Crystal & Space group & System & Method & Remark & Defect relaxation volume in charge state -2 at E$_{F}$ = E$_{VBM}$ [Å3] & Relaxation volume in charge state -2 with the Fermi level at the conduction band minimum [Å3] \\
\hline
α-quartz SiO$_{2}$ & P3$_{2}$21 & copper incorporated on the silicon sublattice (Cu$_\text{Si}$), lowest-energy configuration for each charge state & DD-r2SCAN & not checked against measurements & 13.4 & -27.9 \\